DFT results

| crystal | symmetry | system | functional | remark | result |
|---|---|---|---|---|---|
| PtPdTe₂Se₂ | P2₁/c | - | PET-MAD-S 1.6 (machine-learned potential) | - | lowest zone-center optical phonon frequency (negative if imaginary) 35.94 1/cm |
| CoPd₄Ni₃ | P3m1 | - | HISS | - | computed Eg 0.00 eV |
| Pt₅Sn₂ | P4/mmm | - | r2SCAN+D3(BJ)-ATM+SOC | - | formation energy from the elements -0.35 eV atom⁻¹ |
| Sn2NiF6 | P-3 | (10-10) surface, 10.1 Å film | r²SCAN | - | net magnetization 0.22 μ_B/atom |
| lanthanum iron oxide | Imma | neutral Fe-on-La antisite, simulation box of 40 atoms | r²SCAN | - | mean density of states in a window of roughly ±0.4 eV centred on EF 0.215 states/eV per atom; electron spin polarization in an energy window around EF -41.53 %; net spin magnetic moment per cell 44.6 Bohr magnetons; highest spin magnetic moment among all atomic sites 4.045 Bohr magnetons |
| Ba₂TaN₃ | C2/c | (001)-oriented surface, d_slab = 6.6 Å | HSE06 | - | surface energy 0.69 J/m^2 |
| Tl₂Po | P3 | Sb at the Po position (site 1 of 3), doped with 16.7% antimony | HSE06 | - | computed E_gap (HOMO-LUMO) 0.000 eV |
| NiAuSn₂ | Pmmn | (100)-oriented surface, d_slab = 3.8 Å | LDA | - | electron work function 4.71 eV |
| Al2Ti2GeO9 | C2/m | - | HSE06 | - | computed widest band gap in the vicinity of the Fermi level 3.918 eV; computed E_gap (HOMO-LUMO) 3.918 eV |
| La₂CoPd₃Ge₄ | P4mm | Y at the La position (18-fold site), substituted fraction x = 1/8 | r²SCAN | - | a 4.319 angstrom; c lattice constant 9.934 angstrom; mean distance between the dopant and its 18 nearest neighbours 3.277 angstrom; ΔV/V (per-atom volumes) -0.838 % |
| AgH₂SO₅ | P1̄ | neutral Ag vacancy defect (site 1 of 2), simulation box of 36 atoms | PBEsol | doubtful: the cells may be in different spin or electronic states, so their differences needn't come from the stated change | computed widest band gap in the vicinity of the Fermi level 3.719 eV |
| CeCoC2 | Cc | - | r²SCAN | - | mean density of states in a window of roughly ±0.2 eV centred on EF 1.490 states/eV per atom |
| YTi₂Rh₂ | I4/mmm | (100)-oriented surface, d_slab = 6.3 Å | r²SCAN | - | ⟨dNN⟩ 2.540 angstrom; vertical distance between the film's topmost and bottommost nuclei 4.160 angstrom; shortest interatomic distance 2.350 angstrom |
| TaRuPd₂ | P4/mmm | Zr at the Ta position, substituted fraction x = 1/8 | optB88-vdW | - | mean density of states in a window of roughly ±0.4 eV centred on EF 0.705 states/eV per atom |
| MgLaCu₂Si₂ | C2/m | - | r²SCAN | - | a 7.178 angstrom; cell parameter along the b axis 4.144 angstrom; c lattice constant 7.162 angstrom |
| D03 Cu₃Al | - | - | HSEsol | - | mean density of states in a window of roughly ±0.4 eV centred on EF 0.222 states/eV per atom |